| Compound | Space group | observed | Method | Result |
|---|---|---|---|---|
| Mn2O10P3 | #11 | - | r2SCAN+U | net moment 0.6 μB per atom |
| GaIn5Mg6 | #65 | - | r²SCAN | field gradient Vzz (Ga) -3.26 ×10²¹ V/m²; field gradient's asymmetry (Ga) 0.17; quadrupole coupling size (Ga) 13.5 MHz; highest NQR line (Ga) 6.78 MHz |
| CsPrS2 | #194 | - | r2SCAN+rVV10 | electron mass (in the ab plane) 0.51 m_e; electron mass (along c) 0.62 m_e |
| aluminum phosphite | #176 | - | r²SCAN | elastic constant (C11) 47.0 GPa; elastic constant (C12) 21.0 GPa; elastic constant (C13) 14.0 GPa; elastic constant (C33) 211 GPa; elastic constant (C44) 35.8 GPa |
| AtBr2Y | #12 | - | r2SCAN+rVV10 | theoretical least direct gap 3.42 eV; theoretical band gap with spin-orbit coupling 2.58 eV; theoretical least direct gap with spin-orbit coupling 2.86 eV |
| In4Mg15Sn | #123 | - | r²SCAN | electrons per atom (filled shells, In 5s) 1.7; band centre from the Fermi level (filled shells, In 5s) -5.60 eV; electrons per atom (filled shells, In 5p) 3.6; band centre from the Fermi level (filled shells, In 5p) -2.48 eV; electrons per atom (filled shells, Sn 5s) 1.8; band centre from the Fermi level (filled shells, Sn 5s) -7.48 eV |
| Cs3NpCl8 | Cc | - | r2SCAN+U | band centre from the valence band top (filled shells, Cl 3p) -1.49 eV |
| ramsayite (Na2O9Si2Ti2) | - | refractive index = 2.01 (ramsayite, at 589 nm, single listed index), refractive index = 2.01 (ramsayite, at 589 nm, anisotropic crystal) | r2SCAN shifted to the HSE06 gap | refractive index at 589 nm (along a) 1.92; refractive index at 589 nm (along b) 1.94; refractive index at 589 nm (along c) 1.87 |
| LiSH·H2O | #12 | - | r2SCAN+rVV10 | field gradient Vzz (Li) -0.101 ×10²¹ V/m²; field gradient's asymmetry (Li) 0.22; quadrupole coupling size (Li) 0.098 MHz; highest NQR line (Li) 0.049 MHz; field gradient Vzz (O) -11.5 ×10²¹ V/m²; field gradient's asymmetry (O) 0.92 |
| ZrTi3N4 | Cmmm | - | r²SCAN | colour CIELAB (L*) 89; colour CIELAB (a*) -6; colour CIELAB (b*) 49; colour CIELAB (C*) 49 |
| AuRbSe2 | #63 | - | r2SCAN+rVV10 shifted to the HSE06 gap | refractive index at long wavelengths 2.34; electronic permittivity 5.47; refractive index at 589 nm 2.75; birefringence at long wavelengths 1.007; birefringence at 589 nm 1.676; onset of direct absorption at 1 per μm 2.15 eV |
| Na4UZr3Te8 | R-3m | - | r2SCAN+rVV10 | states at the Fermi level per eV per atom of its element (U 6d) 0.51; states at the Fermi level per eV per atom of its element (U 5f) 0.35; states at the Fermi level per eV per atom of its element (Zr 4d) 1.57; states at the Fermi level per eV per atom of its element (Te 5s) 0.004; states at the Fermi level per eV per atom of its element (Te 5p) 0.096 |